DFT results

Formula & Space group & Case & Theory & Remark & Result \\
\hline
IrNi2Sb6 & P-31m & (10-10) surface, 11.5 Å film & HSE & - & calculated band gap 0.00 eV \\
iron indium selenide & I4̄ & - & HSE & - & calculated widest gap near the Fermi level 1.861 eV; calculated gap between filled and empty levels 1.861 eV; largest spin moment on one atom 3.564 μB \\
MoFeRh₁₄ & P4/mmm & palladium on the rhodium site (site 2 of 5), 1-in-28 replacement & GGA-PBEsol & - & density of states within about 0.4 eV of the Fermi level 1.174 states/eV per atom; spin polarisation near the Fermi level 3.15 %; net spin moment of the cell 6.254 μB; largest spin moment on one atom 2.907 μB \\
CsCl-type cobalt aluminide & - & nickel on the cobalt site, 1-in-16 replacement & MS-PBEl & doubtful: it includes the strain energy of another functional's geometry & substitution energy 0.19 eV \\